First-principles data

## polar orthorhombic (Pca21) HfO2 with Ta on 3.12% of the cation sites and N on 1.56% of the anion sites, stress-free, one quasi-random Hf31TaO63N cell
r²SCAN results
mean static relative permittivity at constant strain: 22.1
static dielectric tensor component ε11 at fixed strain, with 1 along the long axis a: 19.4
static dielectric constant along b at fixed strain: 24.1
εcc(0) at fixed strain, c being the polar axis: 22.8

## anatase polymorph of TiO2 with 1 O-site vacancy and substitution of 2 Ti by Al per 8 formula units, lowest arrangement found, (001) film at 0% biaxial strain, space group P-1, the ideal anatase cell's axes a ≤ b, single domain at 0 K and fixed strain
PBEsol results
remark: the same calculation in r2SCAN+rVV10 missed its lab check; the anatase cell is partly reconstructed
⟨εs⟩: 19.5
static out-of-plane permittivity: 19.2
a-axis static dielectric constant: 16.1
b-axis static k value: 23.2
c-axis static dielectric constant: 19.0

## Hf0.25Zr0.75O2 (Pca2₁), cell and ions relaxed to zero stress, single Zr24Hf8O64 SQS cell
HSE06 results
mean static relative permittivity at constant strain: 23.7
static dielectric tensor component ε11 at fixed strain, with 1 along the long axis a: 20.3
static dielectric constant along b at fixed strain: 25.7
εcc(0) at fixed strain, c being the polar axis: 25.1

## Sn-alloyed BaTiO3 perovskite with 1 Sn on the Ti sublattice per 8 formula units, R3m symmetry, cell clamped at its zero-stress size and shape, pseudocubic a ≤ b ≤ c, single domain, T = 0 K
PBEsol results
remark: the same calculation in r2SCAN+rVV10 missed its lab check; the cell is polar, so this may be a frozen ferroelectric's response
⟨εs⟩: 44.0
a-axis static dielectric constant: 44.0
b-axis static k value: 44.0
c-axis static dielectric constant: 44.0

## P21/c Hf0.5Zr0.5O2 with 12.5% of the cations replaced by Ti, polar-phase (001) in-plane lattice, ε∥ = 0%, this phase in its lowest-energy epitaxial orientation, single quasirandom Hf14Zr14Ti4O64 supercell
r²SCAN results
remark: not checked against measurements
mean static relative permittivity at constant strain: 21.8
zero-frequency out-of-plane permittivity, strain-clamped, with the long axis along the film normal and an in-plane twofold axis: 17.3
average ion-clamped dielectric constant ε∞: 4.97
minimum principal value of the static relative permittivity tensor at fixed strain: 16.7
intermediate principal static dielectric constant at constant strain: 23.9
ε_max^S (static, largest principal value): 24.8

## monoclinic P21/c ZrO2 with 6.25% cation-site Y doping and 1.56% of O sites vacant for charge compensation, polar-phase (001) in-plane lattice, ε∥ = -2%, this phase in its lowest-energy epitaxial orientation, single quasirandom Zr30Y2O63 supercell
r²SCAN results
remark: not checked against measurements
mean static relative permittivity at constant strain: 18.7
zero-frequency out-of-plane permittivity, strain-clamped, with the long axis along the film normal and an in-plane twofold axis: 16.3
average ion-clamped dielectric constant ε∞: 4.78
minimum principal value of the static relative permittivity tensor at fixed strain: 16.0
intermediate principal static dielectric constant at constant strain: 19.7
ε_max^S (static, largest principal value): 20.5

## Ge-Ti co-doped m-ZrO2 (P21/c), 3.12 cat% Ge and 3.12 cat% Ti, cell and ions relaxed to zero stress, single Zr30GeTiO64 SQS cell
PBEsol results
mean static relative permittivity at constant strain: 21.3
minimum principal value of the static relative permittivity tensor at fixed strain: 17.4
intermediate principal static dielectric constant at constant strain: 21.8
ε_max^S (static, largest principal value): 24.6

## (110) SrTiO3/LaAlO3 perovskite SL, 3 and 1 cation planes in turn, stress-free, space group Pmma, pseudocubic axes a ≤ b, single domain at 0 K and fixed strain
r2SCAN+rVV10 with PBEsol's Born charges and ε∞ results
remark: this method missed its lab check; omits the quantum motion that keeps real SrTiO3 non-polar
⟨εs⟩: 105
out-of-plane static dielectric constant: 91.2
a-axis static dielectric constant: 81.3
b-axis static k value: 81.3
c-axis static dielectric constant: 153

## Ge:ZrO2, monoclinic P21/c, with Ge on 3.12% of cation sites and uncompensated V_O on 3.12% of O sites, cell and ions relaxed to zero stress, single Zr31GeO62 SQS cell
LDA results
remark: not checked against measurements
mean static relative permittivity at constant strain: 19.6
average ion-clamped dielectric constant ε∞: 5.60
minimum principal value of the static relative permittivity tensor at fixed strain: 16.3
intermediate principal static dielectric constant at constant strain: 20.2
ε_max^S (static, largest principal value): 22.2

## rutile cell of 16 TiO2 formula units with 1 Ti replaced with Sr and 1 O atom removed, Cm symmetry, lowest in energy of the configurations tested, zero-stress cell, axes as in ideal rutile (a ≤ b), single domain at constant strain and 0 K
r2SCAN+rVV10 with PBEsol's Born charges and ε∞ results
remark: this method missed its lab check; the rutile cell is partly reconstructed; the rutile cell can't hold a distortion that may lower it; the cell is polar, so this may be a frozen ferroelectric's response; undoped rutile TiO2 comes out much too soft
⟨εs⟩: 126
a-axis static dielectric constant: 92.1
b-axis static k value: 92.1
c-axis static dielectric constant: 195

## P42/nmc tetragonal ZrO2, Lu on 12.5% of cation sites, compensating O vacancies on 3.12% of O sites, cell and ions relaxed to zero stress, single Zr28Lu4O62 SQS cell
LDA results
remark: the same calculation in r2SCAN+rVV10 missed its lab check
mean static relative permittivity at constant strain: 32.6
minimum principal value of the static relative permittivity tensor at fixed strain: 26.2
intermediate principal static dielectric constant at constant strain: 34.7
ε_max^S (static, largest principal value): 36.9

## polar orthorhombic (Pca21) ZrO2 with Sn on 12.5% of the cation sites, stress-free, one quasi-random Zr28Sn4O64 cell
PBEsol results
mean static relative permittivity at constant strain: 26.4
static dielectric tensor component ε11 at fixed strain, with 1 along the long axis a: 21.4
static dielectric constant along b at fixed strain: 28.2
εcc(0) at fixed strain, c being the polar axis: 29.6

## KNbO3 perovskite, (001) film, -1% epitaxial strain, P4mm phase, pseudocubic a ≤ b, monodomain, at constant strain and T = 0 K
LDA results
remark: the same calculation in r2SCAN+rVV10 missed its lab check; functionals give different space groups; the cell is polar, so this may be a frozen ferroelectric's response
⟨εs⟩: 900
static out-of-plane permittivity: 26.1
a-axis static dielectric constant: 1340
b-axis static k value: 1340
c-axis static dielectric constant: 26.1

## P21/c HfO2 with 6.25% of the cations replaced by Si, polar-phase (111) in-plane lattice, ε∥ = +1%, this phase in its lowest-energy epitaxial orientation, single quasirandom Hf30Si2O64 supercell
r2SCAN+rVV10 results
remark: not checked against measurements; the monoclinic phase is strongly distorted
mean static relative permittivity at constant strain: 27.4
static permittivity normal to the film at fixed strain, with its long axis at about 55° to the film's normal, its twofold axis at about 55° to the film's normal and the normal within its acute angle: 23.6
average ion-clamped dielectric constant ε∞: 4.49
minimum principal value of the static relative permittivity tensor at fixed strain: 16.5
intermediate principal static dielectric constant at constant strain: 25.1
ε_max^S (static, largest principal value): 40.7

## monoclinic P21/c ZrO2 with 6.25% cation-site Er doping and 1.56% of O sites vacant for charge compensation, polar-phase (001) in-plane lattice, ε∥ = 0%, this phase in its lowest-energy epitaxial orientation, single quasirandom Zr30Er2O63 supercell
r²SCAN results
remark: not checked against measurements
mean static relative permittivity at constant strain: 19.7
zero-frequency out-of-plane permittivity, strain-clamped, with the long axis along the film normal and an in-plane twofold axis: 16.8
average ion-clamped dielectric constant ε∞: 4.79
minimum principal value of the static relative permittivity tensor at fixed strain: 16.5
intermediate principal static dielectric constant at constant strain: 21.0
ε_max^S (static, largest principal value): 21.5

## Ti-doped t-ZrO2 (P42/nmc, 37.5% Ti on cation sites), cell and ions relaxed to zero stress, single Zr20Ti12O64 SQS cell
PBEsol results
remark: the same calculation in r2SCAN+rVV10 missed its lab check; the tetragonal cell is distorted, and is tetragonal only on average
mean static relative permittivity at constant strain: 46.5
minimum principal value of the static relative permittivity tensor at fixed strain: 23.2
intermediate principal static dielectric constant at constant strain: 51.6
ε_max^S (static, largest principal value): 64.8

## monoclinic P21/c HfO2 with 12.5% cation-site Yb doping and 3.12% of O sites vacant for charge compensation, cell and ions relaxed to zero stress, single Hf28Yb4O62 SQS cell
r2SCAN+rVV10 results
mean static relative permittivity at constant strain: 16.4
minimum principal value of the static relative permittivity tensor at fixed strain: 14.0
intermediate principal static dielectric constant at constant strain: 17.0
ε_max^S (static, largest principal value): 18.4

## HfO2:(Gd,F) in the polar Pca2₁ phase, 6.25% cation-site Gd and 3.12% anion-site F, cell and ions relaxed to zero stress, single Hf30Gd2O62F2 SQS cell
HSE06 results
mean static relative permittivity at constant strain: 20.8
static dielectric tensor component ε11 at fixed strain, with 1 along the long axis a: 18.2
static dielectric constant along b at fixed strain: 22.2
εcc(0) at fixed strain, c being the polar axis: 21.8

## rutile-based superlattice of TiO2 and SiO2 layered parallel to the (110) plane, 2 and 1 cation planes in turn, stress-free, space group Cmcm, the ideal rutile cell's axes a ≤ b, single domain at 0 K and fixed strain
r2SCAN+rVV10 with PBEsol's Born charges and ε∞ results
remark: this method missed its lab check; functionals give different space groups; one mode may be slightly unstable; undoped rutile TiO2 comes out much too soft
⟨εs⟩: 78.5
out-of-plane static dielectric constant: 34.0
a-axis static dielectric constant: 42.5
b-axis static k value: 42.5
c-axis static dielectric constant: 150

## monoclinic P21/c Hf0.5Zr0.5O2 with 6.25% cation-site Er doping and 1.56% of O sites vacant for charge compensation, cell and ions relaxed to zero stress, single Hf15Zr15Er2O63 SQS cell
HSE06 results
mean static relative permittivity at constant strain: 17.8
minimum principal value of the static relative permittivity tensor at fixed strain: 15.4
intermediate principal static dielectric constant at constant strain: 18.2
ε_max^S (static, largest principal value): 19.7

## Y-Nb co-doped m-HfO2 (P21/c), 6.25 cat% Y and 6.25 cat% Nb, cell and ions relaxed to zero stress, single Hf28Y2Nb2O64 SQS cell
LDA results
mean static relative permittivity at constant strain: 18.3
minimum principal value of the static relative permittivity tensor at fixed strain: 14.8
intermediate principal static dielectric constant at constant strain: 19.1
ε_max^S (static, largest principal value): 21.1

## anatase polymorph of TiO2 with 1 O-site vacancy and substitution of 1 Ti by Sr per 8 formula units, lowest-energy config. found, stress = 0, SG P1, ideal anatase axes, a ≤ b, single domain, const. strain, T = 0 K
PBEsol results
remark: the same calculation in r2SCAN+rVV10 missed its lab check; the anatase cell is probably only metastable; the anatase cell is partly reconstructed
⟨εs⟩: 23.4
a-axis static dielectric constant: 30.0
b-axis static k value: 18.4
c-axis static dielectric constant: 21.7

## HfO2:(Sc,H) in the polar Pca2₁ phase, 3.12% cation-site Sc and 1.56% anion-site H, cell and ions relaxed to zero stress, single Hf31ScO63H SQS cell
LDA results
mean static relative permittivity at constant strain: 20.9
static dielectric tensor component ε11 at fixed strain, with 1 along the long axis a: 18.8
static dielectric constant along b at fixed strain: 22.9
εcc(0) at fixed strain, c being the polar axis: 21.0

## monoclinic P21/c HfO2 with 12.5% cation-site La doping and 3.12% of O sites vacant for charge compensation, polar-phase (001) in-plane lattice, ε∥ = -2%, this phase in its lowest-energy epitaxial orientation, single quasirandom Hf28La4O62 supercell
r²SCAN results
remark: not checked against measurements
mean static relative permittivity at constant strain: 18.8
zero-frequency out-of-plane permittivity, strain-clamped, with the long axis along the film normal and an in-plane twofold axis: 16.8
average ion-clamped dielectric constant ε∞: 4.52
minimum principal value of the static relative permittivity tensor at fixed strain: 16.6
intermediate principal static dielectric constant at constant strain: 18.9
ε_max^S (static, largest principal value): 20.9